[r²SCAN] cubic lanthanum sesquioxide (No. 206), point defect Pt(i) (remark: the guest may have taken a host atom's site; this charge state isn't settled): nearest-neighbor Pt-La distance (charge state -3) = 2.68 angstrom